{"compound": "MgO", "space_group": "Fm-3m", "system": "Ti on Mg's site, charge +1, 1 unpaired electron", "method": "r²SCAN", "smallest eigenvalue of the on-site force-constant matrix of Ti [eV/Å²]": 20.0, "on-site force constant of Ti along the intermediate principal axis [eV/Å²]": 22.1, "Ti self-force constant along the stiffest principal axis [eV/Å²]": 22.1}